Simulation summary

amorphous InGaZnO4 of low density (5.53 g/cm³), O atom (bonded to 2 In and 1 Zn at 1.96 to 2.07 Å), defect-free, quenched sample 8; LAK on r2SCAN geometries (remark: such values missed their lab check; a learned potential made the glass); C_Q (e²qQ/h) of ¹⁷O: 4.57 MHz
amorphous ternary oxide containing indium and gallium in a mole ratio of 3 to 1, O atom (bonded to 4 In; 3.58 Å from the defect) at interstitial H (charge -1; as a hydroxyl; nearest metals Ga at 2.4 Å, Ga at 2.5 Å, In at 2.7 Å, Ga at 2.8 Å and In at 3.0 Å); DFT (r2SCAN) (remark: such values missed their lab check; a learned potential made the glass; it may ionize in a larger cell; metals trap two of the electrons, and in HSE06 such forms are almost never as stable as charge +1; includes a lasting rearrangement of the glass; the sign means little, as η is near 1); C_Q (e²qQ/h) of ¹⁷O: -2.15 MHz; asymmetry parameter η of the electric field gradient tensor: 0.90
amorphous In-Ga-Zn oxide (In:Ga:Zn = 4:1:1), O atom (bonded to 3 In and 1 Ga; to 2 In and 1 Ga without the defect; 3.67 Å from the defect) at an O vacancy (charge +2; the missing O was bonded to 2 In and 1 Ga; nearest metals In at 2.1 Å, In at 2.2 Å, Ga at 2.2 Å, In at 3.2 Å and In at 3.9 Å); HSE06 on r2SCAN geometries (remark: such values missed their lab check; a learned potential made the glass); C_Q (e²qQ/h) of ¹⁷O: -2.81 MHz
amorphous ternary oxide containing gallium and zinc in a mole ratio of 1 to 1, O atom (bonded to 2 Ga and 2 Zn; to 2 Ga and 1 Zn without the defect; 3.07 Å from the defect) at an O vacancy (charge +2; the missing O was bonded to 2 Ga and 1 Zn; nearest metals Ga at 1.9 Å, Ga at 2.0 Å, Zn at 2.2 Å, Zn at 3.1 Å and Ga at 3.2 Å); LAK on r2SCAN geometries (remark: such values missed their lab check; a learned potential made the glass); C_Q (e²qQ/h) of ¹⁷O: 2.87 MHz
amorphous In-Ga-Zn oxide (In:Ga:Zn = 2:1:1), O atom (bonded to 2 In and 1 Ga at 1.86 to 2.40 Å), defect-free, quenched sample 4; r2SCAN with semicore states (remark: such values missed their lab check; a learned potential made the glass); C_Q (e²qQ/h) of ¹⁷O: 5.41 MHz
amorphous In-Ga-Zn oxide (In:Ga:Zn = 1:2:1), O atom (bonded to 2 In and 2 Ga; 3.75 Å from the defect) at an O vacancy (charge +2; the missing O was bonded to 1 In, 1 Ga and 1 Zn; nearest metals Zn at 2.1 Å, Ga at 2.7 Å, In at 2.9 Å, Zn at 3.4 Å and Ga at 3.5 Å); LAK on r2SCAN geometries (remark: such values missed their lab check; a learned potential made the glass; includes a lasting rearrangement of the glass); C_Q (e²qQ/h) of ¹⁷O: 3.26 MHz
amorphous In-Ga-Zn oxide (In:Ga:Zn = 2:2:1), O atom (bonded to 2 In and 1 Ga at 1.81 to 2.12 Å), defect-free, quenched sample 1; LAK on r2SCAN geometries (remark: such values missed their lab check; a learned potential made the glass); C_Q (e²qQ/h) of ¹⁷O: 6.16 MHz
amorphous ternary oxide containing gallium and zinc in a mole ratio of 5 to 1, O atom (bonded to 3 Ga; 3.72 Å from the defect) at interstitial H (charge -1; as a hydroxyl; nearest metals Ga at 2.4 Å, Ga at 2.6 Å, Ga at 2.6 Å, Ga at 2.8 Å and Zn at 2.8 Å); LAK on r2SCAN geometries (remark: such values missed their lab check; a learned potential made the glass; it may ionize in a larger cell; metals trap two of the electrons, and in HSE06 such forms are almost never as stable as charge +1; includes a lasting rearrangement of the glass; the sign means little, as η is near 1); C_Q (e²qQ/h) of ¹⁷O: 4.18 MHz
amorphous ternary oxide containing gallium and zinc in a mole ratio of 2 to 1, O atom (bonded to 2 Ga and 1 Zn; 3.65 Å from the defect) at interstitial H (charge -1; as a hydroxyl; nearest metals Zn at 2.6 Å, Zn at 2.6 Å, Zn at 2.6 Å, Zn at 2.7 Å and Zn at 2.7 Å); HSE06 on r2SCAN geometries (remark: such values missed their lab check; a learned potential made the glass; metals trap two of the electrons, and in HSE06 such forms are almost never as stable as charge +1; includes a lasting rearrangement of the glass); C_Q (e²qQ/h) of ¹⁷O: 5.87 MHz
amorphous In-Zn oxide (In:Zn = 1:3), O atom (bonded to 2 In and 2 Zn; 3.91 Å from the defect) at an O vacancy holding one H (charge -1; as H on metal; the missing O was bonded to 1 In and 3 Zn; nearest metals Zn at 1.5 Å, Zn at 1.7 Å, Zn at 1.8 Å, Zn at 2.6 Å and Zn at 2.9 Å); DFT (r2SCAN) (remark: such values missed their lab check; a learned potential made the glass; metals trap two of the electrons, and in HSE06 such forms are almost never as stable as charge +1; the sign means little, as η is near 1); C_Q (e²qQ/h) of ¹⁷O: -2.15 MHz; asymmetry parameter η of the electric field gradient tensor: 0.96
In-Ga-Zn oxide (amorphous, 4:2:3 metal atomic ratio), O atom (bonded to 2 In and 2 Zn; 3.15 Å from the defect) at interstitial H (charge -1; as H on metal; nearest metals Zn at 1.6 Å, In at 1.9 Å, In at 2.4 Å, In at 3.1 Å and In at 3.2 Å); HSE06 on r2SCAN geometries (remark: such values missed their lab check; a learned potential made the glass; usually not the lowest form at this charge; includes a lasting rearrangement of the glass); C_Q (e²qQ/h) of ¹⁷O: 2.61 MHz
amorphous In-Ga-Zn oxide (In:Ga:Zn = 3:1:1), O atom (bonded to 1 In, 1 Ga and 2 Zn at 1.91 to 2.47 Å), defect-free, quenched sample 1; DFT (r2SCAN) (remark: such values missed their lab check; a learned potential made the glass); C_Q (e²qQ/h) of ¹⁷O: -3.46 MHz; asymmetry parameter η of the electric field gradient tensor: 0.12
In-Ga-Zn oxide (amorphous, 1:1:4 metal atomic ratio), O atom (of a hydroxyl; neighbours Zn at 2.03 Å (which has 4 O), Zn at 2.05 Å (4 O), Zn at 2.10 Å (4 O); H at 1.003 Å; 1.0 Å from the defect) at interstitial H (charge -1; as a hydroxyl; nearest metals Zn at 2.5 Å, Zn at 2.5 Å, Zn at 2.5 Å, Zn at 2.6 Å and Zn at 3.1 Å); LAK on r2SCAN geometries (remark: such values missed their lab check; a learned potential made the glass; metals trap two of the electrons, and in HSE06 such forms are almost never as stable as charge +1); C_Q (e²qQ/h) of ¹⁷O: -4.29 MHz; asymmetry parameter η of the electric field gradient tensor: 0.42
In-Ga-Zn oxide (amorphous, 1:4:1 metal atomic ratio), O atom (bonded to 2 In and 2 Ga; 4.00 Å from the defect) at interstitial H (charge -1; as a hydroxyl; nearest metals Ga at 2.4 Å, Ga at 2.4 Å, Ga at 2.4 Å, Ga at 2.5 Å and Ga at 2.8 Å); DFT (r2SCAN) (remark: such values missed their lab check; a learned potential made the glass; it may ionize in a larger cell; metals trap two of the electrons, and in HSE06 such forms are almost never as stable as charge +1); C_Q (e²qQ/h) of ¹⁷O: -2.83 MHz; asymmetry parameter η of the electric field gradient tensor: 0.41
amorphous ternary oxide containing gallium and zinc in a mole ratio of 1 to 5, O atom (bonded to 4 Zn; 3.84 Å from the defect) at an O vacancy (charge +2; the missing O was bonded to 4 Zn; nearest metals Zn at 2.3 Å, Zn at 2.7 Å, Zn at 2.8 Å, Zn at 3.4 Å and Zn at 3.7 Å); HSE06 on r2SCAN geometries (remark: such values missed their lab check; a learned potential made the glass); C_Q (e²qQ/h) of ¹⁷O: -3.12 MHz
In-Ga-Zn oxide (amorphous, 3:1:2 metal atomic ratio), O atom (bonded to 2 In and 2 Zn; 3.75 Å from the defect) at an O vacancy holding one H (charge -1; as H on metal; the missing O was bonded to 3 In; nearest metals In at 1.5 Å, In at 2.2 Å, Ga at 2.5 Å, In at 2.7 Å and In at 3.5 Å); DFT (r2SCAN) (remark: such values missed their lab check; a learned potential made the glass; it may ionize in a larger cell; metals trap two of the electrons, and in HSE06 such forms are almost never as stable as charge +1; includes a lasting rearrangement of the glass); C_Q (e²qQ/h) of ¹⁷O: -1.03 MHz; asymmetry parameter η of the electric field gradient tensor: 0.80
amorphous Ga2O3 (a-Ga2O3), O atom (bonded to 3 Ga; 2.50 Å from the defect) at interstitial H (charge +1; as a hydroxyl; nearest metals Ga at 2.2 Å, Ga at 2.3 Å, Ga at 2.6 Å, Ga at 2.9 Å and Ga at 2.9 Å); DFT (r2SCAN) (remark: such values missed their lab check; a learned potential made the glass; includes a lasting rearrangement of the glass); C_Q (e²qQ/h) of ¹⁷O: 5.54 MHz; asymmetry parameter η of the electric field gradient tensor: 0.18
In-Ga-Zn oxide (amorphous, 1:3:2 metal atomic ratio), O atom (bonded to 3 In and 1 Ga; 3.72 Å from the defect) at an O vacancy holding one H (charge -1; as H on metal; the missing O was bonded to 1 In and 3 Ga; nearest metals Ga at 1.8 Å, Ga at 2.2 Å, In at 2.2 Å, Ga at 2.4 Å and Ga at 3.0 Å); DFT (r2SCAN) (remark: such values missed their lab check; a learned potential made the glass; metals trap two of the electrons, and in HSE06 such forms are almost never as stable as charge +1; includes a lasting rearrangement of the glass); C_Q (e²qQ/h) of ¹⁷O: -2.62 MHz; asymmetry parameter η of the electric field gradient tensor: 0.43
In-Ga-Zn oxide (amorphous, 5:1:3 metal atomic ratio), O atom (bonded to 2 In and 1 Ga at 1.88 to 2.21 Å), defect-free, quenched sample 2; DFT (r2SCAN) (remark: such values missed their lab check; a learned potential made the glass); C_Q (e²qQ/h) of ¹⁷O: 4.18 MHz; asymmetry parameter η of the electric field gradient tensor: 0.77
amorphous ternary oxide containing indium and zinc in a mole ratio of 1 to 1, O atom (bonded to 3 In and 1 Zn at 2.09 to 2.22 Å), defect-free, quenched sample 4; DFT (r2SCAN) (remark: such values missed their lab check; a learned potential made the glass); C_Q (e²qQ/h) of ¹⁷O: -2.04 MHz; asymmetry parameter η of the electric field gradient tensor: 0.41
amorphous In-Zn oxide (In:Zn = 5:1), O atom (bonded to 3 In and 1 Zn; to 2 In and 1 Zn without the defect; 3.71 Å from the defect) at an O vacancy (charge 0; the missing O was bonded to 4 In; nearest metals In at 2.1 Å, In at 2.2 Å, In at 2.6 Å, In at 2.7 Å and Zn at 3.3 Å); DFT (r2SCAN) (remark: such values missed their lab check; a learned potential made the glass; the structure isn't a minimum in HSE06); C_Q (e²qQ/h) of ¹⁷O: 3.12 MHz; asymmetry parameter η of the electric field gradient tensor: 0.37
In-Ga-Zn oxide (amorphous, 3:2:1 metal atomic ratio), O atom (neighbours Ga at 1.84 Å (which has 4 O), Ga at 2.10 Å (5 O), In at 2.26 Å (5 O), In at 2.43 Å (6 O); 3.83 Å from the defect) at an O vacancy holding one H (charge +1; as H on metal; the missing O was bonded to 2 In and 1 Zn; nearest metals In at 1.9 Å, Zn at 2.3 Å, In at 2.6 Å, Ga at 2.9 Å and Ga at 3.3 Å); DFT (r2SCAN) (remark: such values missed their lab check; a learned potential made the glass; includes a lasting rearrangement of the glass); C_Q (e²qQ/h) of ¹⁷O: 1.59 MHz; asymmetry parameter η of the electric field gradient tensor: 0.55
In-Ga-Zn oxide (amorphous, 5:1:6 metal atomic ratio), O atom (bonded to 2 In and 1 Zn; 2.59 Å from the defect) at interstitial H (charge -1; as H on metal; nearest metals Zn at 1.7 Å, In at 2.0 Å, In at 2.6 Å, Zn at 3.0 Å and Ga at 3.1 Å); HSE06 on r2SCAN geometries (remark: such values missed their lab check; a learned potential made the glass; usually not the lowest form at this charge; the sign means little, as η is near 1); C_Q (e²qQ/h) of ¹⁷O: 3.20 MHz
amorphous ternary oxide containing indium and zinc in a mole ratio of 1 to 5, O atom (bonded to 3 In and 1 Zn; 2.73 Å from the defect) at an O vacancy (charge 0; the missing O was bonded to 3 In and 2 Zn; nearest metals In at 1.5 Å, Zn at 2.2 Å, Zn at 2.3 Å, In at 2.6 Å and In at 2.6 Å); DFT (r2SCAN) (remark: such values missed their lab check; a learned potential made the glass); C_Q (e²qQ/h) of ¹⁷O: 3.84 MHz; asymmetry parameter η of the electric field gradient tensor: 0.46